When the H–vacancy complex (H(i)–V(O)) in monoclinic HfO2 (charge -1, at a 4-fold site of O, C1 symmetry, local vibrational mode: the 2nd highest of 3) is calculated with HSE06 at r²SCAN's lattice, the ω_harm is 1155 cm⁻¹.